Formula	Space group	System	Method	Remark	Result
GeSb₂Se₄	-	two-dimensional crystal, in-plane uniaxial ε = +2%, ⊥ shortest lattice translation	rev-vdW-DF2	-	strain energy 1.872 meV/atom; σ_2D (uniaxial, tensile positive) 1.452 N/m
hexagonal tungsten disilicide	P6₂22, no. 180	under biaxial strain of +2% in the (112̄0) plane, other dimensions fixed	PET-MAD-S 1.6 (machine-learned potential)	-	strain energy 16.23 meV/atom; average in-plane stress (σ_xx + σ_yy)/2 (tensile > 0) 9.364 GPa
LaPd₃Se₄	Pm3̄n, no. 223	biaxially strained by -1.5% in the (110) plane	PET-MAD-S 1.6 (machine-learned potential)	-	strain energy 3.336 meV/atom; average in-plane stress (σ_xx + σ_yy)/2 (tensile > 0) -1.642 GPa
3C-silicon carbide	-	shear strain of +3% between the [001] and [110] directions	DFT (LDA)	-	strain energy 7.174 meV/atom; shear stress 7.564 GPa
Rb₂PdTe₂	Immm, no. 71	biaxially strained by +1.5% in the (001) plane	DFT (PBE)	-	strain energy 2.746 meV/atom; average in-plane stress (σ_xx + σ_yy)/2 (tensile > 0) 0.774 GPa
Al₂CS	R3m, no. 160	biaxially strained by -3.6% in the (0001) plane	DFT (PBEsol)	-	strain energy 37.35 meV/atom; average in-plane stress (σ_xx + σ_yy)/2 (tensile > 0) -11.48 GPa
tetragonal lead titanium oxide	P4mm, no. 99	+1.5% [110] uniaxial strain, lateral dimensions fixed	DFT (PBE)	-	strain energy 2.062 meV/atom; longitudinal stress in uniaxial tension (+) or compression (−) 3.082 GPa
Fe₃Co₂Ni₇	Pmm2, no. 25	biaxially strained by +2.4% in the (001) plane	EAM (force field)	-	strain energy 4.375 meV/atom; average in-plane stress (σ_xx + σ_yy)/2 (tensile > 0) 2.240 GPa
α-copper indium diselenide	-	biaxially strained by -0.5% in the (110) plane	DFT (PBE)	-	strain energy 0.412 meV/atom; average in-plane stress (σ_xx + σ_yy)/2 (tensile > 0) -0.472 GPa
ordered Sb₂S₁.₅Te₁.₅	C2/m, no. 12	+2.4% [001] uniaxial strain, lateral dimensions fixed	DFT (LDA)	-	strain energy 3.725 meV/atom; longitudinal stress in uniaxial tension (+) or compression (−) 1.746 GPa
Au₂Pb	Fd3̄m, no. 227	biaxially strained by +0.8% in the (001) plane	DFT (r2SCAN)	doubtful: the k-mesh, or the interpolation on it, may be too coarse	strain energy 0.920 meV/atom; average in-plane stress (σ_xx + σ_yy)/2 (tensile > 0) 0.857 GPa
AgCuO	Cmme	+3.6% uniaxial strain along [001]	DFT (LDA)	doubtful: it relaxed to a cell whose proportions differ from the given one's by over 8%	strain energy 0.447 meV/atom; longitudinal stress in uniaxial tension (+) or compression (−) 0.287 GPa